Computed values

(001) Ge2Pd3Pt surface in C2/c, 3.8-Å-thick slab
functional: DFT-HSE06
density of states within about 0.2 eV of the Fermi level: 0.328 states/eV per atom

A15 Cr3Rh
functional: vdW-DF-cx
density of states within about 0.4 eV of the Fermi level: 1.407 states/eV per atom

Ti5NbCo6 in C2/m, Fe substituting for Co (next to 5 Co, 2 Nb and 6 Ti), 1 in 12
functional: PET-OMat-S (machine-learned potential)
substitution energy: 0.21 eV

S3SeTaW, V(W)^{0} center in a sheet, supercell of 36 atoms
functional: DFT-r2SCAN
remark: doubtful
work function: 5.73 eV

(10-11) B35 iron germanide surface, 4.8-Å-thick slab
functional: HSE12s
density of states within about 0.2 eV of the Fermi level: 0.338 states/eV per atom
spin polarisation near the Fermi level: 51.87 %
largest spin moment on one atom: 3.058 μB

CaZnAsH in R-3m, (11-20) surface, 8.2 Å film
functional: DFT-HSE06
surface energy: 0.66 J/m²

LaAlB2O6 in R-3, Ti substituting for La, 1 in 4
functional: DFT (LDA)
net spin moment of the cell: 1 μB
largest spin moment on one atom: 1.057 μB

GeSe2Sn2Te2 in C2/m
functional: AM05
density of states within about 0.4 eV of the Fermi level: 0.381 states/eV per atom

BrI3Nb in C2/m
functional: r²SCAN+rVV10
calculated band gap: 0.35 eV

Ba2OS in Pnnm
functional: DFT-HSE06
density: 4.922 g/cm³
mean distance to the nearest neighbour: 2.769 Å
mean distance from O to its 6 nearest neighbours: 2.946 Å
mean distance from S to its 6 nearest neighbours: 3.126 Å

Zr4NS, (110) film, about 8 Å thick ({100} on the underlying tetragonal axes), with O for the outermost S
functional: DFT-PBEsol
work function: 3.26 eV

CaBi2O6 in P42/mnm, neutral O vacancy (site 1 of 2), 36-atom cell, from the pure elements
functional: DFT-HSE06
remark: doubtful: it includes the strain energy of another functional's geometry
defect formation energy: 1.05 eV

BrCd2Cl3F2K2 in Pm
functional: DFT-r2SCAN
mean electron mass: 0.50 electron masses

(100) GaIn5Sb6 surface in C2, 6.8-Å-thick slab
functional: PBEsol+D3(BJ)
ionization potential: 4.59 eV

Mo3Se4TaTe4 in P1
functional: r²SCAN+rVV10
lattice constant a: 3.456 Å
lattice constant b: 5.989 Å
lattice constant c: 14.08 Å

Ge2SiTi5 in Fmmm
functional: TM
density of states within about 0.4 eV of the Fermi level: 1.059 states/eV per atom